First-principles data

| Crystal | System | Theory | Remark | Minimum segregation energy over all sites, relative to an interstitial site in bulk Ag (negative if bound) [eV] |
|---|---|---|---|---|
| O in fcc Ag at the Σ = 11 symmetric tilt boundary, GB plane (113), rotation axis [1-10] | areal solute density 1/0.70 nm⁻² | PBEsol | the same calculation in r2SCAN missed its lab check | -0.63 |